Calculated properties

[DFT (PBEsol)] trigonal YScSe2 (P-3m1), neutral Sc-on-Se antisite, supercell of 36 atoms: DOS within ~0.4 eV of E_F = 0.704 states/eV per atom
[MGGAC] rhombohedral Sc2Ru3Ni (R-3m): DOS within ~0.4 eV of E_F = 0.758 states/eV per atom
[r²SCAN+rVV10] rhombohedral Zr2B (R-3m), S incorporated on the B sublattice, 1 out of 8: DOS within ~0.4 eV of E_F = 0.673 states/eV per atom
[HSE06 hybrid DFT] tetragonal Be12Pd (I4/mmm), Ag incorporated on the Pd sublattice, 1 out of 4: DOS within ~0.4 eV of E_F = 0.146 states/eV per atom
[HSEsol] cubic Au3In4 (I-43d) (remark: doubtful): DOS within ~0.4 eV of E_F = 0.248 states/eV per atom
[SOGGA] tetragonal Mg3Sc2Ru (P4/mmm), Li incorporated on the Mg sublattice (next to 12 Mg), 1 out of 27: DOS within ~0.4 eV of E_F = 0.472 states/eV per atom
[HSE06 hybrid DFT] SrLa2AlO (P4/mmm): DOS within ~0.4 eV of E_F = 0.365 states/eV per atom
[r2SCAN meta-GGA] orthorhombic Ta7Mo5 (Cmmm): DOS within ~0.4 eV of E_F = 0.801 states/eV per atom
[HSEsol] Pt3TeSSe4 (P3m1), Bi substituting for Se (site 4 of 4), 1 in 16: DOS within ~0.4 eV of E_F = 0.171 states/eV per atom
[r2SCAN meta-GGA] rhombohedral Hf5Ti2C3N4 (R3m), Zr incorporated on the Hf sublattice (site 5 of 5), 20% Zr doping: DOS within ~0.4 eV of E_F = 0.268 states/eV per atom
[r²SCAN+rVV10] Au6Sn2Bi (C2/c), Sb substituting for Bi, 1 in 4: DOS within ~0.4 eV of E_F = 0.352 states/eV per atom
[r²SCAN-L] trigonal HfPtPd2Te8 (P3m1), neutral Te interstitial, supercell of 36 atoms: DOS within ~0.4 eV of E_F = 0.406 states/eV per atom
[HSE06 hybrid DFT] rhombohedral Sr2Pt3Sn (R-3m), Ba incorporated on the Sr sublattice, 1 out of 8: DOS within ~0.4 eV of E_F = 0.369 states/eV per atom
[r2SCAN meta-GGA] PtPdNi4 (F-43m), neutral Pd vacancy, 24-atom cell (remark: doubtful): DOS within ~0.4 eV of E_F = 1.135 states/eV per atom, total spin magnetic moment of the cell = 15.28 μ_B
[rev-vdW-DF2] monoclinic Sc2In4TeS7 (Pm): DOS within ~0.4 eV of E_F = 0.450 states/eV per atom, mixing energy relative to ScIn2Te4 and ScIn2S4 in the R-3m structure = -0.019 meV/atom
[vdW-DF-cx] tetragonal Mg2LaInSi (I4mm), Zn incorporated on the Mg sublattice, 1 out of 10: DOS within ~0.4 eV of E_F = 0.475 states/eV per atom
[r²SCAN+D3(BJ)-ATM] tetragonal TiGa2Al3 (P-4m2): DOS within ~0.4 eV of E_F = 0.416 states/eV per atom
[DFT (PBEsol)] rhombohedral Cr2Ti3CN4 (R3m), Sn incorporated on the Ti sublattice (site 3 of 3), 1 out of 12 (remark: doubtful: the cells may differ in a second way, such as a distortion that only some of them made, so their differences needn't come from the stated change): DOS within ~0.4 eV of E_F = 0.480 states/eV per atom, spin polarization near the Fermi level = 12.84 %, total spin magnetic moment of the cell = 9.976 μ_B, max. atomic spin moment m_s = 1.919 μ_B
[DFT (PBEsol)] MnCo2Sn (Fm-3m), Ta substituting for Sn, 1 in 8: DOS within ~0.4 eV of E_F = 0.415 states/eV per atom, spin polarization near the Fermi level = 50.39 %, total spin magnetic moment of the cell = 41 μ_B, max. atomic spin moment m_s = 3.338 μ_B
[DFT (PBEsol)] tetragonal Ge13C (I-4m2), neutral vacancy on the Ge sublattice (site 6 of 7), supercell of 28 atoms: DOS within ~0.4 eV of E_F = 0.234 states/eV per atom
[WC] tetragonal MnFe4Pt4Ni (P4mm), Ru incorporated on the Fe sublattice (site 2 of 4), 25% Ru doping (remark: not the ground state): DOS within ~0.4 eV of E_F = 0.967 states/eV per atom, spin polarization near the Fermi level = -31.90 %, total spin magnetic moment of the cell = 13.79 μ_B, max. atomic spin moment m_s = 3.498 μ_B
[optB86b-vdW] hexagonal V2CSi (P63/mmc), neutral C-on-Si antisite, supercell of 32 atoms: DOS within ~0.4 eV of E_F = 0.602 states/eV per atom
[HSE06 hybrid DFT] cubic Hf4Co7Ge6 (Im-3m), Pt incorporated on the Ge sublattice, 1 out of 12: DOS within ~0.4 eV of E_F = 0.195 states/eV per atom
[DFT-LDA] hexagonal ZrPt3Al2 (P63/mmc): DOS within ~0.4 eV of E_F = 0.408 states/eV per atom